barium hydroxide iodide in Pnma was studied in r2SCAN+rVV10, where its depth of the hole polaron level equals 1.69 eV and its self-trapping energy for holes equals 0.57 eV. Within r2SCAN+rVV10, TaTe₂I₂ in P-1 is found to have a density of 6.88 g cm⁻³, a signed distance to the hull of all other phases (positive above) of 58 meV/atom and a crystal binding energy relative to isolated atoms of 3.62 eV per atom. A neutral N monovacancy in Ca₃NaN in P6₃/mmc (N-rich) was studied in r2SCAN+rVV10, where its formation energy E_f equals 2.7 eV. Within DFT (PBE), RhZr₂ in I4/mcm is found to have an atomic volume of 20 Å^3/atom.